Calculated properties

crystal & space group & system & method & remark & mean radial displacement of the defect's first coordination shell (positive outward) [angstrom] & maximum displacement of a host atom from its unrelaxed position [angstrom] \\
\hline
Sn₃Si₄C₃ & No. 8 & neutral Vac_Si (next to 3 Si), 30-atom host supercell & DFT-r2SCAN & - & -0.472 & 0.689 \\
Cs2PdTe2 & Pbam & neutral Pd vacancy, 30-atom cell & DFT-r2SCAN & - & -0.043 & 0.385 \\
La₄Ni₃Pb₄ & No. 146 & neutral Ni_Pb (7-fold site), 33-atom host supercell & DFT-r2SCAN & - & -0.318 & 0.508 \\
Mg2HgZn5S8 & P3m1 & neutral Zn vacancy (site 3 of 5), 64-atom cell & DFT-r2SCAN & - & 0.044 & 0.081 \\
ordered In₀.₆Al₀.₄P₀.₆Sb₀.₄ & No. 8 & neutral P_Al (next to 4 Sb), 30-atom host supercell & DFT-r2SCAN & - & 0.034 & 0.093 \\
CaLaAgSe3 & P21/m & neutral Ca vacancy, 24-atom cell & DFT-r2SCAN & - & 0.005 & 0.394 \\
ZrAuGe₂ & No. 123 & neutral Ge_Au, 32-atom host supercell & DFT-r2SCAN & - & -0.006 & 0.229 \\
CaMg2Au2 & P4/mmm & neutral Au-on-Ca antisite, 30-atom cell & DFT-r2SCAN & doubtful: the cell's symmetry or starting geometry may have kept it from a lower structure & -0.114 & 0.128 \\
Y₄BiTe₃ & No. 65 & neutral Te_Bi, 32-atom host supercell & DFT-r2SCAN & - & 0.003 & 0.022 \\
Zr₃Ni₄Sb₂As₂ & No. 42 & neutral As_Ni, 33-atom host supercell & DFT-r2SCAN & - & -0.007 & 0.339 \\
HfIrCoAl & No. 216 & neutral Vac_Ir, 32-atom host supercell & DFT-r2SCAN & - & -0.076 & 0.182 \\
ordered Sn₀.₄₃₇₅Ge₀.₄₃₇₅Si₀.₁₂₅ & No. 156 & neutral Vac_Ge (site 7 of 7), 48-atom host supercell & DFT-r2SCAN & - & -0.449 & 0.622 \\
CoPdO₃ & No. 148 & neutral Co_Pd, 40-atom host supercell & DFT-r2SCAN & - & -0.045 & 0.068 \\
Zr₂TiS₆ & No. 164 & neutral Vac_Zr, 36-atom host supercell & r2SCAN+D3(BJ) & - & -0.030 & 0.089 \\
Zr₈C₄O₃ & No. 12 & neutral Vac_Zr (next to 3 C and 2 O), 30-atom host supercell & DFT-r2SCAN & - & 0.080 & 0.091 \\
Ta₂CrMn₈Al & No. 156 & neutral Vac_Mn (next to 3 Al, 6 Mn and 3 Ta), 36-atom host supercell & DFT-r2SCAN & doubtful & -0.036 & 0.127 \\